DFT results

C8H14O12Zn (P-1)
functional: r2SCAN+rVV10
number of 2p electrons per oxygen atom in filled states: 4.8
occupied O 2p band center relative to the valence band maximum: -3.35 eV

Mg1 Nb2 O12 Pb4 Ti1 (Pmm2)
functional: r2SCAN
number of 6s electrons per lead atom in filled states: 1.9
occupied Pb 6s band center relative to the valence band maximum: -5.54 eV
number of 6p electrons per lead atom in filled states: 0.9
occupied Pb 6p band center relative to the valence band maximum: -3.23 eV
number of 3d electrons per titanium atom in filled states: 2.0
occupied Ti 3d band center relative to the valence band maximum: -3.47 eV

As3 N4 U4 (Amm2)
functional: r2SCAN
number of 4p electrons per arsenic atom in filled states: 3.3
occupied As 4p band center relative to the Fermi level: -2.87 eV
number of 2p electrons per nitrogen atom in filled states: 3.6
occupied N 2p band center relative to the Fermi level: -3.95 eV

Sr2MnV2O8(OH) (P21)
functional: r2SCAN+U
number of 3d electrons per manganese atom in filled states: 4.9
occupied Mn 3d band center relative to the valence band maximum: -4.00 eV
number of 3d electrons per vanadium atom in filled states: 2.9
occupied V 3d band center relative to the valence band maximum: -3.98 eV
number of 2p electrons per oxygen atom in filled states: 4.9
occupied O 2p band center relative to the valence band maximum: -3.15 eV

Al1 Ge4 La2 Pt3 (P-4m2)
functional: r2SCAN
number of 3p electrons per aluminum atom in filled states: 2.0
occupied Al 3p band center relative to the Fermi level: -4.46 eV
number of 4s electrons per germanium atom in filled states: 1.4
occupied Ge 4s band center relative to the Fermi level: -9.16 eV
number of 4p electrons per germanium atom in filled states: 2.8
occupied Ge 4p band center relative to the Fermi level: -3.74 eV

Pt5 Zr3 (P4/mmm)
functional: r2SCAN
number of 4d electrons per zirconium atom in filled states: 2.9
occupied Zr 4d band center relative to the Fermi level: -3.06 eV
number of 5d electrons per platinum atom in filled states: 8.9
occupied Pt 5d band center relative to the Fermi level: -3.44 eV

ordered Mg0.5Zn1.5Al (C2/c)
functional: r2SCAN
number of 3d electrons per zinc atom in filled states: 10
occupied Zn 3d band center relative to the Fermi level: -7.79 eV
number of 3p electrons per aluminum atom in filled states: 3.1
occupied Al 3p band center relative to the Fermi level: -3.91 eV

C2H8CaN8O6 (C2/c)
functional: r2SCAN+rVV10
number of 2p electrons per carbon atom in filled states: 2.1
occupied C 2p band center relative to the valence band maximum: -5.54 eV
number of 2p electrons per oxygen atom in filled states: 4.9
occupied O 2p band center relative to the valence band maximum: -3.63 eV
number of 2p electrons per nitrogen atom in filled states: 2.9
occupied N 2p band center relative to the valence band maximum: -4.55 eV

Cr2 O12 P3 Te1 (Cc)
functional: r2SCAN+U
number of 3d electrons per chromium atom in filled states: 4.0
occupied Cr 3d band center relative to the valence band maximum: -2.96 eV
number of 3p electrons per phosphorus atom in filled states: 1.0
occupied P 3p band center relative to the valence band maximum: -6.40 eV
number of 5s electrons per tellurium atom in filled states: 1.9
occupied Te 5s band center relative to the valence band maximum: -10.65 eV

Nb1 Pd12 Sn3 (P4/mmm)
functional: r2SCAN
number of 4d electrons per niobium atom in filled states: 3.9
occupied Nb 4d band center relative to the Fermi level: -3.65 eV
number of 4d electrons per palladium atom in filled states: 9.3
occupied Pd 4d band center relative to the Fermi level: -3.32 eV
number of 5s electrons per tin atom in filled states: 1.4
occupied Sn 5s band center relative to the Fermi level: -7.99 eV

Cd1 H1 La1 Sn1 (P4/nmm)
functional: r2SCAN
number of 5d electrons per lanthanum atom in filled states: 2.1
occupied La 5d band center relative to the Fermi level: -3.35 eV
number of 4f electrons per lanthanum atom in filled states: 0.2
occupied La 4f band center relative to the Fermi level: -1.95 eV
number of 4d electrons per cadmium atom in filled states: 9.9
occupied Cd 4d band center relative to the Fermi level: -9.85 eV

Mg2 O8 Pa1 Pu1 (Cmmm)
functional: r2SCAN
number of 5f electrons per plutonium atom in filled states: 4.7
occupied Pu 5f band center relative to the valence band maximum: -2.39 eV
number of 2p electrons per oxygen atom in filled states: 4.7
occupied O 2p band center relative to the valence band maximum: -2.70 eV

RuRhPt6 (C2/m)
functional: r2SCAN
number of 4d electrons per ruthenium atom in filled states: 7.1
occupied Ru 4d band center relative to the Fermi level: -2.95 eV
number of 4d electrons per rhodium atom in filled states: 8.2
occupied Rh 4d band center relative to the Fermi level: -2.64 eV
number of 5d electrons per platinum atom in filled states: 8.9
occupied Pt 5d band center relative to the Fermi level: -3.67 eV

ScNi2RuB (P4/mmm)
functional: r2SCAN
number of 3d electrons per scandium atom in filled states: 1.8
occupied Sc 3d band center relative to the Fermi level: -2.55 eV
number of 3d electrons per nickel atom in filled states: 8.8
occupied Ni 3d band center relative to the Fermi level: -2.24 eV
number of 4d electrons per ruthenium atom in filled states: 7.5
occupied Ru 4d band center relative to the Fermi level: -2.69 eV

La1 P1 Pt3 (P4mm)
functional: r2SCAN
number of 5d electrons per lanthanum atom in filled states: 2.1
occupied La 5d band center relative to the Fermi level: -3.47 eV
number of 4f electrons per lanthanum atom in filled states: 0.2
occupied La 4f band center relative to the Fermi level: -2.51 eV
number of 5d electrons per platinum atom in filled states: 8.8
occupied Pt 5d band center relative to the Fermi level: -3.78 eV

Ca3 Pd1 Rh1 (Fmmm)
functional: r2SCAN
number of 4d electrons per rhodium atom in filled states: 9.0
occupied Rh 4d band center relative to the Fermi level: -1.82 eV
number of 4d electrons per palladium atom in filled states: 9.7
occupied Pd 4d band center relative to the Fermi level: -2.73 eV

F9 Fe3 Tl1 (Amm2)
functional: r2SCAN+U
number of 6s electrons per thallium atom in filled states: 1.9
occupied Tl 6s band center relative to the valence band maximum: -4.33 eV
number of 6p electrons per thallium atom in filled states: 0.4
occupied Tl 6p band center relative to the valence band maximum: -5.18 eV
number of 3d electrons per iron atom in filled states: 5.7
occupied Fe 3d band center relative to the valence band maximum: -6.46 eV

ordered Rb0.5Na0.5PbI3 (R3)
functional: r2SCAN+rVV10
number of 4p electrons per rubidium atom in filled states: 6.0
occupied Rb 4p band center relative to the valence band maximum: -10.18 eV
number of 6s electrons per lead atom in filled states: 2.0
occupied Pb 6s band center relative to the valence band maximum: -7.13 eV
number of 6p electrons per lead atom in filled states: 1.6
number of 5p electrons per iodine atom in filled states: 5.4

H8 Mn1 N4 Na2 (P21/c)
functional: r2SCAN
number of 3d electrons per manganese atom in filled states: 5.2
occupied Mn 3d band center relative to the valence band maximum: -1.90 eV
number of 2p electrons per nitrogen atom in filled states: 4.5
occupied N 2p band center relative to the valence band maximum: -4.25 eV
number of 1s electrons per hydrogen atom in filled states: 0.4
occupied H 1s band center relative to the valence band maximum: -7.01 eV

AgPdCl2F4 (P-1)
functional: r2SCAN
number of 4d electrons per silver atom in filled states: 9.4
occupied Ag 4d band center relative to the Fermi level: -2.80 eV
number of 4d electrons per palladium atom in filled states: 7.8
occupied Pd 4d band center relative to the Fermi level: -3.99 eV
number of 3p electrons per chlorine atom in filled states: 5.2
occupied Cl 3p band center relative to the Fermi level: -2.56 eV

Fr2TlNbO4 (I-4)
functional: r2SCAN
number of 2p electrons per oxygen atom in filled states: 4.9
occupied O 2p band center relative to the valence band maximum: -1.81 eV

ordered AgSn0.5Ge0.5Se2 (Pmn21)
functional: r2SCAN+rVV10
number of 4d electrons per silver atom in filled states: 9.9
occupied Ag 4d band center relative to the valence band maximum: -3.37 eV
number of 5s electrons per tin atom in filled states: 1.8
occupied Sn 5s band center relative to the valence band maximum: -5.84 eV
number of 5p electrons per tin atom in filled states: 1.8
number of 4s electrons per germanium atom in filled states: 1.3

Co1 Cr1 Li2 S4 (C2/m)
functional: r2SCAN
number of 3d electrons per cobalt atom in filled states: 7.6
occupied Co 3d band center relative to the valence band maximum: -1.49 eV
number of 3d electrons per chromium atom in filled states: 4.7
occupied Cr 3d band center relative to the valence band maximum: -2.08 eV
number of 3p electrons per sulfur atom in filled states: 4.8
occupied S 3p band center relative to the valence band maximum: -3.03 eV

La2CdPtO6 (P21/c)
functional: r2SCAN
number of 5d electrons per platinum atom in filled states: 7.6
occupied Pt 5d band center relative to the valence band maximum: -3.52 eV
number of 2p electrons per oxygen atom in filled states: 4.9
occupied O 2p band center relative to the valence band maximum: -2.88 eV